| Crystal | Case | Theory | Stockholder (Hirshfeld) charge on Ti [e] | Spin population (Hirshfeld) of the titanium atom |
|---|---|---|---|---|
| gaseous TiEt4⁺ | doublet, rearranged, cation of: tetraethyltitanium | ωB97X-D3(BJ) | 0.45 | 0.14 |